{"formula": "TiZr2HfO8", "sg": "C222, orthorhombic", "xc": "r2SCAN+rVV10", "remark": "doubtful: it includes the strain energy of another functional's geometry", "mixing energy relative to HfTi3O8 and HfZr3O8 in the C222 structure [meV/atom]": 13.69}
{"formula": "PbSnO2", "sg": "P4/nmm", "case": "sheet, 4 layers", "xc": "r2SCAN+rVV10", "VBM depth below vacuum [eV]": 3.42}
{"formula": "C2Si", "sg": "P3m1, trigonal", "xc": "PET-MAD-S 1.6 (machine-learned potential)", "E_form [eV atom⁻¹]": 0.21}
{"formula": "AlAg2SrSb", "sg": "I4mm, tetragonal", "case": "sodium dopant on a strontium site, 1 in 5", "xc": "DFT (PBEsol)", "density of states N(E) averaged over approximately E_F ± 0.4 eV [states/eV per atom]": 0.295}
{"formula": "AlN", "sg": "F-43m", "measured": "a = 4.37 Å (zincblende); AlN (point group 6mm, P63mc): density 3.26 g/cm³", "xc": "r2SCAN meta-GGA", "lattice parameter a [Å]": 4.370, "theoretical density [g cm⁻³]": 3.263, "mean NN distance [Å]": 1.892, "shortest interatomic distance [Å]": 1.892}
{"formula": "V2CoNiSi8", "sg": "C2/m", "xc": "DFT (PBEsol)", "volume [Å³ per atom]": 13.8}
{"formula": "Ge7C", "sg": "P3m1", "xc": "GFN1-xTB (tight binding)", "density of states N(E) averaged over approximately E_F ± 0.4 eV [states/eV per atom]": 0.168}
{"formula": "rock-salt SrS (1 1 0) surface", "case": "12.7 Å film", "xc": "r2SCAN meta-GGA", "E_vac − E_CBM [eV]": 1.72}
{"formula": "MoTaS4", "sg": "P-6m2, hexagonal", "case": "indium dopant on a molybdenum site, 1 in 4", "xc": "DFT (PBEsol)", "remark": "doubtful: it includes the strain energy of another functional's geometry", "ΔE_sub [eV]": 5.06}
{"formula": "B2 LuAu", "sg": "Pm-3m", "case": "(110) surface, 14.8 Å film", "xc": "LDA (VWN)", "remark": "doubtful", "density of states N(E) averaged over approximately E_F ± 0.2 eV [states/eV per atom]": 0.663}
{"formula": "CrHf2N3", "sg": "P-3m1, trigonal", "xc": "DFT (PBE)", "density of states N(E) averaged over approximately E_F ± 0.4 eV [states/eV per atom]": 0.323, "spin polarization around the Fermi energy [%]": -10.72, "largest local spin magnetic moment μ_spin [μB]": 1.814}
{"formula": "HfZrO4", "sg": "I-4m2", "case": "(100) surface, 6.0 Å film", "xc": "DFT (PBE)", "E_vac − E_CBM [eV]": 2.81}
{"formula": "Pb3SeTe2 (0 0 1) surface", "sg": "Immm, orthorhombic", "case": "20.1 Å film", "xc": "DFT (PBEsol)", "E_vac − E_CBM [eV]": 4.47}
{"formula": "Sn4S5Te2Se", "sg": "Pm", "xc": "PET-OMAD-S (machine-learned potential)", "remark": "doubtful: it includes the strain energy of another functional's geometry", "E_form [eV atom⁻¹]": -0.30}
{"formula": "SnNbS2Se2", "sg": "P2/m, monoclinic", "xc": "optB88-vdW", "density of states N(E) averaged over approximately E_F ± 0.4 eV [states/eV per atom]": 0.394}
{"formula": "Al2CuAg2 (0 1 0) surface", "sg": "Immm, orthorhombic", "case": "3.9 Å film", "xc": "DFT (PBEsol)", "computed band-gap energy [eV]": 0.00}
{"formula": "AgNiAl", "sg": "I4mm", "case": "(110) surface, 6.4 Å film", "xc": "optB88-vdW", "remark": "doubtful: it includes the strain energy of another functional's geometry", "surface formation energy [J m⁻²]": 1.41}
{"formula": "ordered Mg0.5Zn0.5O", "sg": "Cm, monoclinic", "case": "indium dopant on a magnesium site (site 2 of 3), 1 in 6", "xc": "DFT (PBEsol)", "ΔE_sub [eV]": 3.54}
{"formula": "Ag3SbO4", "sg": "P-43n, cubic", "xc": "DFT-LDA", "density of states N(E) averaged over approximately E_F ± 0.4 eV [states/eV per atom]": 0.365}
{"formula": "B27 FeB (0 1 0) surface", "case": "7.4 Å film", "xc": "DFT (PBE)", "surface formation energy [J m⁻²]": 3.10}
{"formula": "NbTa5", "sg": "P2/m, monoclinic", "xc": "r2SCAN+D3(BJ)-ATM", "volume [Å³ per atom]": 17.9}
{"formula": "InAl2P2As", "sg": "P3m1", "case": "(11-20) surface, 8.0 Å film", "xc": "DFT (PBE)", "computed band-gap energy [eV]": 1.30}
{"formula": "Mg2Cs2Br3I3", "sg": "P-6m2, hexagonal", "case": "neutral vacant cesium site (site 1 of 2), 30-atom cell", "xc": "PBE+D3", "computed largest eigenvalue gap in the neighborhood of the Fermi level [eV]": 3.800, "computed electronic gap between occupied and empty levels [eV]": 0.000}
{"formula": "2H-SiC", "sg": "P63mc, hexagonal", "case": "chlorine dopant on a carbon site, 1 in 18", "xc": "PET-OMat-S (machine-learned potential)", "ΔE_sub [eV]": 5.68}
{"formula": "C15 Laves phase V2Ta", "case": "neutral hydrogen at an interstitial site, 24-atom cell", "xc": "r2SCAN meta-GGA", "largest displacement of a host atom [Å]": 0.064}
{"formula": "Sn2Ag3Li3", "sg": "Pmm2, orthorhombic", "case": "neutral tin self-interstitial, under -1% of biaxial strain in the (001) plane (on the ordered crystal's own axes), 32-atom cell, from the pure elements", "xc": "DFT (PBEsol)", "ΔE_f [eV]": 1.65}
{"formula": "C54-TiSi2", "case": "neutral vacant titanium site, 36-atom cell, Si-rich", "xc": "MACE-MPA-0 (machine-learned potential)", "ΔE_f [eV]": 1.84}
{"formula": "Au", "case": "(111) film, about 12 Å thick, with Ni for the outermost Au", "xc": "DFT (PBEsol)", "density of states N(E) averaged over approximately E_F ± 0.2 eV [states/eV per atom]": 1.550, "spin polarization around the Fermi energy [%]": -77.91, "largest local spin magnetic moment μ_spin [μB]": 0.746}
{"formula": "MoTiC (11-20) surface", "sg": "P3m1, trigonal", "case": "7.5 Å film", "xc": "DFT-LDA", "vacuum work function [eV]": 3.84}
{"formula": "In2GaN3", "sg": "P63mc", "case": "C substituting for N (next to 1 Ga and 3 In), 16.7% C", "xc": "DFT (PBEsol)", "lattice parameter a [Å]": 3.405, "unit cell dimension c [Å]": 17.06, "average distance from the dopant site to its 4 nearest neighbors [Å]": 2.134, "change in average atomic volume [%]": 1.165}
{"formula": "AgBa2Sb", "sg": "Fm-3m, cubic", "case": "cadmium dopant on a silver site, 1 in 8", "xc": "DFT (PBE)", "computed largest eigenvalue gap in the neighborhood of the Fermi level [eV]": 0.279, "computed electronic gap between occupied and empty levels [eV]": 0.000}
{"formula": "Zn3SSeTe", "sg": "P3m1, trigonal", "case": "neutral vacant zinc site (next to 3 S and 1 Se), 36-atom cell", "xc": "DFT (PBE)", "remark": "doubtful: the moment doesn't fit the electron count, so bands are partly filled on this k-mesh", "computed largest eigenvalue gap in the neighborhood of the Fermi level [eV]": 1.053, "computed electronic gap between occupied and empty levels [eV]": 0.000}